DFT results

1. zinc blende Si₀.₅Ge₀.₅, B_Ge-V_Si pair, chemically ordered alloy, defect charge -1, point group C_3v: PBEsol at r²SCAN's lattice (remark: the ground state's spin is unsure; another spin is lower in r2SCAN) ⟨d(B–Si)⟩ (defect B, 3 neighbors, 64-site cell, 1 k-point) 2.028 Å